Simulation summary

| Formula | Symmetry | Functional | Intensity reflection coefficient at 450 nm [%] | Intensity reflection coefficient at 550 nm [%] | Intensity reflection coefficient at 633 nm [%] | Intensity reflection coefficient at 650 nm [%] |
|---|---|---|---|---|---|---|
| Ti6OS2 | C2/m | r2SCAN meta-GGA | 56 | 57 | 57 | 57 |
| PdRuNi2 | P4/mmm | r2SCAN meta-GGA | 74 | 76 | 77 | 78 |
| GaIn2Ir2 | Ibam | r2SCAN meta-GGA | 38 | 43 | 46 | 47 |
| TiGaCuSe3 | Cmcm | r2SCAN meta-GGA | 38 | 45 | 45 | 45 |
| ordered Ta0.5Nb0.5Mo | P4/mmm | r2SCAN meta-GGA | 54 | 51 | 55 | 57 |
| AgPt4 | I4/mmm | r2SCAN meta-GGA | 64 | 73 | 73 | 74 |
| HfCaSb2 | R-3m | r2SCAN+rVV10 | 32 | 32 | 46 | 49 |
| BiZr2Sb | P63/mmc | r2SCAN+rVV10 | 47 | 45 | 47 | 48 |
| Ga4RhMg | Pmma | r2SCAN meta-GGA | 63 | 63 | 61 | 61 |
| ordered LaRh2Sn0.5Ge1.5 | P-4m2 | r2SCAN meta-GGA | 43 | 48 | 51 | 51 |
| BiGa2As | R3m | r2SCAN+rVV10 | 41 | 40 | 41 | 42 |
| YScRh | P-62m | r2SCAN meta-GGA | 51 | 42 | 41 | 43 |
| ZnPd3Sr2 | P63/mmc | r2SCAN meta-GGA | 48 | 51 | 52 | 53 |
| NiCaBa | P21/m | r2SCAN+rVV10 | 53 | 47 | 53 | 54 |
| SnSc2Se | Pmmn | r2SCAN meta-GGA | 43 | 46 | 47 | 47 |
| Pt2ZnO6 | P-31m | r2SCAN meta-GGA | 24 | 20 | 16 | 17 |
| V3Cr2Rh | P4/mmm | r2SCAN meta-GGA | 59 | 58 | 58 | 57 |
| Pd3MgY3 | Cmcm | r2SCAN meta-GGA | 37 | 60 | 63 | 64 |
| Ru5ScY4 | P4/mmm | r2SCAN meta-GGA | 35 | 43 | 44 | 44 |
| Ca2ZnSi3 | Fmmm | r2SCAN meta-GGA | 45 | 31 | 28 | 29 |
| AuMo2Nb3 | P4/mmm | r2SCAN meta-GGA | 54 | 62 | 65 | 66 |
| Ni6CaSb4 | P-6m2 | r2SCAN meta-GGA | 41 | 44 | 46 | 47 |
| RhNi2W | Pnma | r2SCAN meta-GGA | 64 | 62 | 60 | 60 |
| InZnSr | Pnma | r2SCAN meta-GGA | 52 | 61 | 61 | 60 |
| Tb2CuGe6 | Amm2 | r2SCAN meta-GGA | 60 | 62 | 63 | 63 |
| Au3Cu2 | C2/m | r2SCAN meta-GGA | 52 | 61 | 69 | 71 |
| Sn2La2Sr | P4/mbm | r2SCAN meta-GGA | 52 | 50 | 51 | 52 |
| ZnCa2Ba | I4/mmm | r2SCAN meta-GGA | 49 | 64 | 71 | 72 |
| δ-YH2 | - | r2SCAN meta-GGA | 29 | 23 | 12 | 9 |
| Sn2GaPd4Ca | R-3m | r2SCAN meta-GGA | 43 | 55 | 62 | 64 |
| MnFePt6 | P4/mmm | r2SCAN meta-GGA | 59 | 65 | 67 | 68 |
| Au4CuY5 | P4/mmm | r2SCAN meta-GGA | 31 | 35 | 50 | 56 |